DFT results

With r2SCAN+rVV10, we obtain for the Mo adatom on pseudomorphic 2 ML Pd/W(110) (remark: this method missed its lab check on metal adatoms; the adatom is metastable, as it's lower once it enters or rearranges the surface; the added element's arrangement is assumed) an adatom binding energy relative to the free atom (negative = bound) of -4.119 eV.

With r2SCAN+rVV10, we obtain for the W adatom on pseudomorphic 2 ML Ru/Cu(111) (remark: this method missed its lab check on metal adatoms; the adatom is partly embedded, or the surface buckles under it; probably depends on the cell's size; the slab's magnetism may be an artefact; the added element's arrangement is assumed) an adatom binding energy relative to the free atom (negative = bound) of -8.761 eV.

With RPBE, we obtain for a lone Ta adatom on W-terminated WC(0001) with nothing else adsorbed (remark: the same calculation in r2SCAN+rVV10 missed its lab check on metal adatoms) an adatom binding energy relative to the free atom (negative = bound) of -5.833 eV.

With RPBE, we obtain for an isolated copper adatom on the (111) surface of platinum subjected to 1.5% tensile biaxial strain (remark: the same calculation in r2SCAN+rVV10 missed its lab check on metal adatoms; the program warned about an electronic state) an adatom binding energy relative to the free atom (negative = bound) of -2.852 eV.

With r2SCAN+rVV10, we obtain for a single Na adatom on Si(100)-(2×1), with one OH and one H on each dimer, and every OH on the same side of the row (remark: this method missed its lab check on metal adatoms; may depend on the cell and k-mesh) an adatom binding energy relative to the free atom (negative = bound) of -1.818 eV.

With HSE06+D3(BJ)//r2SCAN+rVV10, we obtain for a single Na atom adsorbed on monolayer 1T-HfS2 (remark: the same calculation in r2SCAN+rVV10 missed its lab check on metal adatoms; the program warned about an electronic state; may depend on the cell and k-mesh) an adatom binding energy relative to the free atom (negative = bound) of -2.374 eV.

With HSE06+D3(BJ)//r2SCAN+rVV10, we obtain for a single Au adatom on monolayer 1T-PtS2 (remark: the same calculation in r2SCAN+rVV10 missed its lab check on metal adatoms) an adatom binding energy relative to the free atom (negative = bound) of -1.194 eV.

With rev-vdW-DF2, we obtain for one adsorbed Si atom on the bare (110) surface of GaAs (remark: not checked against measurements; the adatom is metastable, as it's lower once it enters or rearranges the surface) an adatom binding energy relative to the free atom (negative = bound) of -2.883 eV.

Calculations on a single Co atom adsorbed on Ir(111) at a biaxial strain of −3% with DFT-PBEsol (remark: the same calculation in r2SCAN+rVV10 missed its lab check on metal adatoms) yield an adatom binding energy relative to the free atom (negative = bound) of -4.413 eV.

Calculations on a single Sb adatom on Mg(0001) with r2SCAN+rVV10 (remark: not checked against measurements) yield an adatom binding energy relative to the free atom (negative = bound) of -3.093 eV.

With RPBE, we obtain for a single ruthenium adatom on two pseudomorphic layers of Mo on Ru(0001) (remark: the same calculation in r2SCAN+rVV10 missed its lab check on metal adatoms; the adatom is partly embedded, or the surface buckles under it; the added element's arrangement is assumed) an adatom binding energy relative to the free atom (negative = bound) of -5.467 eV.

Calculations on Ni single adatom on graphene, 3% biaxial stretch with r2SCAN+rVV10 (remark: this method missed its lab check on metal adatoms) yield an adatom binding energy relative to the free atom (negative = bound) of -1.539 eV.

With r2SCAN+rVV10, we obtain for an isolated Co adatom on Al(111) with 25% Mn in the top layer (remark: this method missed its lab check on metal adatoms; the adatom is metastable, as it's lower once it enters or rearranges the surface; the adatom is partly embedded, or the surface buckles under it; functionals disagree on its spin; the added element's arrangement is assumed) an adatom binding energy relative to the free atom (negative = bound) of -3.405 eV.

Calculations on a single Ir adatom on bare C54-TiSi2(001) with rev-vdW-DF2 (remark: the same calculation in r2SCAN+rVV10 missed its lab check on metal adatoms; the adatom is metastable, as it's lower once it enters or rearranges the surface; the thin slab distorts; the surface is metastable, as it has a lower form) yield an adatom binding energy relative to the free atom (negative = bound) of -7.789 eV.

Calculations on a lone Fe ad-atom on Rh(110) with RPBE (remark: the same calculation in r2SCAN+rVV10 missed its lab check on metal adatoms) yield an adatom binding energy relative to the free atom (negative = bound) of -4.199 eV.

With RPBE, we obtain for a lone Cl ad-atom on Re(0001) (remark: not checked against measurements) an adatom binding energy relative to the free atom (negative = bound) of -3.403 eV.

With rev-vdW-DF2, we obtain for single Pd adatom, θ-TaN(0001) with full NH coverage in place of the next N (remark: the same calculation in r2SCAN+rVV10 missed its lab check on metal adatoms; an idealized termination) an adatom binding energy relative to the free atom (negative = bound) of -1.081 eV.

With r2SCAN+rVV10, we obtain for a lone Sb ad-atom on Ni(100) (remark: not checked against measurements) an adatom binding energy relative to the free atom (negative = bound) of -4.775 eV.

Calculations on a single Ni adatom on monolayer h-BN under 1.5% of biaxial tension with r2SCAN+rVV10 (remark: this method missed its lab check on metal adatoms) yield an adatom binding energy relative to the free atom (negative = bound) of -0.763 eV.

With RPBE, we obtain for a lone Al ad-atom on Ag(110) (remark: the same calculation in r2SCAN+rVV10 missed its lab check on metal adatoms) an adatom binding energy relative to the free atom (negative = bound) of -2.788 eV.

Calculations on Sn_1 on monolayer WSe2 with rev-vdW-DF2 (remark: the same calculation in r2SCAN+rVV10 missed its lab check on metal adatoms) yield an adatom binding energy relative to the free atom (negative = bound) of -0.979 eV.

Calculations on a lone In ad-atom on Ta(110) with RPBE (remark: the same calculation in r2SCAN+rVV10 missed its lab check on metal adatoms) yield an adatom binding energy relative to the free atom (negative = bound) of -2.441 eV.